When CaCo$_{4}$B$_{4}$ in P4$_{2}$/n is calculated with r2SCAN with spin–orbit coupling, the magnetic anisotropy energy density is 0.12 MJ/m³ and the magneto-crystalline anisotropy energy E$_{MCA}$ is 0.035 meV per magnetic atom.
We ran r2SCAN+rVV10 on CsEuHgTe$_{3}$ in Cmcm and found that its Eu quadrupolar coupling magnitude is 45.4 MHz, its position of the highest-frequency peak in the europium NQR spectrum is 12.3 MHz, its V$_{zz}$ at the Hg nucleus is -14.0 ×10²¹ V/m², its asymmetry parameter of the electric field gradient at Hg is 0.49, its Hg quadrupolar coupling magnitude is 131 MHz and its position of the highest-frequency peak in the mercury NQR spectrum is 68.2 MHz.
We ran r2SCAN with HSE06's shift on amorphous Sb25Ge7Te68 (remark: a learned potential made the glass; this method failed a lab check: Tauc gap, between like materials) and found that its calculated band gap energy by the Tauc method is 0.655 eV.
We ran r2SCAN shifted to the HSE06 gap on K$_{2}$Ag(CO$_{3}$)$_{2}$ in C2/m and found that its α at 589 nm (direct transitions only) is 49 per μm.
We ran HSE on K$_{3}$PmBi$_{2}$Se$_{6}$ in C2/m (remark: 4f levels left out) and found that its calculated fundamental gap including spin–orbit effects is 1.98 eV and its calculated minimum direct band gap with spin-orbit coupling is 2.06 eV.
When a Ta-for-Hf substitution in Ag$_{2}$HfF$_{6}$ in P$\bar{6}$2m (in the growth that favours it most) is calculated with r2SCAN with HSE06 band edges (remark: further charges may be stable), the E$_{form}$ at the VBM (q = +1) is -0.80 eV and the E$_{form}$ at the VBM (q = 0) is 2.92 eV.
When the 193Ir Mössbauer spectrum of RhIrSb$_{6}$ in C2/m is calculated with r2SCAN+rVV10, the electric quadrupole splitting at the iridium nucleus is -0.54 mm/s, the V$_{zz}$ at the Ir nucleus is -3.49 ×10²¹ V/m² and the asymmetry parameter of the electric field gradient at Ir is 0.07.
When FeCu$_{2}$ in I4/mmm is calculated with r2SCAN with spin–orbit coupling, the magnetic anisotropy energy density is 1.02 MJ/m³, the magneto-crystalline anisotropy energy E$_{MCA}$ is 0.22 meV per magnetic atom, the magnetocrystalline anisotropy field μ₀H_A is 2.7 T, the magnetic hardness parameter is 1.20 and the theoretical (BH)_max is 177 kJ/m³.
We ran HSE06 with spin–orbit coupling on n-type carriers in Ga$_{2}$TeS$_{2}$ in I4$_{1}$md and found that its thermoelectric power at 600 K and a carrier density of 1e+18 cm⁻³ is -615 μV K⁻¹, its thermoelectric power at 600 K and a carrier density of 1e+19 cm⁻³ is -418 μV K⁻¹, its thermoelectric power at 600 K and a carrier density of 1e+20 cm⁻³ is -230 μV K⁻¹ and its thermoelectric power at 600 K and a carrier density of 1e+21 cm⁻³ is -84 μV K⁻¹.
When Li$_{2}$IrCuH$_{6}$ in P$\bar{3}$m1 is calculated with r²SCAN, the Ir quadrupolar coupling magnitude is 148 MHz and the position of the highest-frequency peak in the iridium NQR spectrum is 73.8 MHz.
We ran r2SCAN+rVV10 on the 197Au Mössbauer spectrum of K$_{2}$Au$_{2}$ThSe$_{4}$ in C2/m and found that its electric quadrupole splitting at the gold nucleus is 1.58 mm/s, its V$_{zz}$ at the Au nucleus is 14.9 ×10²¹ V/m² and its asymmetry parameter of the electric field gradient at Au is 0.04.
We ran r2SCAN with spin–orbit coupling on Mg$_{2}$Ta$_{2}$FeCoIr$_{2}$ in P$\bar{4}$m2 and found that its magnetic anisotropy energy density is -5.08 MJ/m³ and its magneto-crystalline anisotropy energy E$_{MCA}$ is -1.9 meV per magnetic atom.
We ran HSE06 with spin–orbit coupling on electrons in Sb2Te2Se in R3m and found that its peak τ-scaled power factor σS²/τ at room temperature under the constraint abs(S) ≥ 100 μV K⁻¹ is 3.6 ×10¹⁰ W/(m K² s) and its peak τ-scaled power factor σS²/τ at 600 K under the constraint abs(S) ≥ 100 μV K⁻¹ is 52 ×10¹⁰ W/(m K² s).
We ran r2SCAN with spin–orbit coupling on CrMnP2 in P21/m and found that its m$_{orb}$(Cr) for M ∥ b is -0.011 Bohr magnetons, its m$_{orb}$(Mn) for M ∥ b is 0.012 Bohr magnetons, its orbital contribution to the Cr magnetic moment with spins oriented along [1 0 0.12] is -0.013 Bohr magnetons and its orbital contribution to the Mn magnetic moment with spins oriented along [1 0 0.12] is 0.008 Bohr magnetons.
When the Cd$_{0.375}$Mg$_{0.625}$S$_{0.4375}$Se$_{0.5625}$/Zn$_{0.0625}$Cd$_{0.9375}$S interface on GaAs(001) is calculated with HSE06 with spin–orbit coupling, the E$_{v}$(Cd$_{0.375}$Mg$_{0.625}$S$_{0.4375}$Se$_{0.5625}$) - E$_{v}$(Zn$_{0.0625}$Cd$_{0.9375}$S) is -0.019 eV.
We ran r²SCAN on the 197Au Mössbauer spectrum of La3Rh2Au2Ge4 in Immm and found that its electric quadrupole splitting at the gold nucleus is 3.84 mm/s, its V$_{zz}$ at the Au nucleus is 36.1 ×10²¹ V/m² and its asymmetry parameter of the electric field gradient at Au is 0.15.